the reaction HI* → H* + I* on Al-terminated Ni2Al3(10-11)
functional: rev-vdW-DF2
remark: the saddle is mainly another motion than the bond's breaking
TS I···H distance (bond cleavage): 1.71 angstrom
magnitude of the imaginary frequency at the transition state in the rigid-slab approximation: 62 cm-1
net adsorbate charge at the transition state from Bader analysis: -0.23 e
ZPE correction to the forward barrier: -0.02 eV